Calculated properties

## gaseous Sc(Me-amd)3, 10 Pa in 100 Pa of N2, Me-amd: N,N'-dimethylacetamidinate
unimolecular rate theory on ωB97M-V//PBE0-D3(BJ) results
remark: this method missed its lab check on main-group rates
log₁₀ k$_{uni}$,tot (s⁻¹), upper bound for one-step decomposition at T = 100 °C: -20.1
log₁₀ k$_{uni}$,tot (s⁻¹), upper bound for one-step decomposition at T = 200 °C: -11.9
log₁₀ k$_{uni}$,tot (s⁻¹), upper bound for one-step decomposition at T = 300 °C: -6.6
log₁₀ k$_{uni}$,tot (s⁻¹), upper bound for one-step decomposition at T = 400 °C: -2.8

## Si-Si bond cleavage in Si(SiH$_3$)(OH)$_2$-SiH$_3$ (a cluster model of silicon) by OH⁻ in aqueous solution, with 6 extra explicit water molecules and 1 M etchant, via an associative route
ωB97M-V/C-PCM//B3LYP-D4 results
remark: this method missed its lab check
overall free-energy barrier ΔG‡ (25 °C, largest climb from the reactants or any earlier minimum): 52.9 kJ mol⁻¹
base-10 logarithm of the per-bond Eyring rate in s⁻¹ at 25 °C and an etchant concentration of 1 mol L⁻¹: 3.5